{"formula": "ZrTiTe4", "sg": "P2/m", "case": "freestanding sheet, 1L", "xc": "vdW-DF-cx", "work function [eV]": 4.89}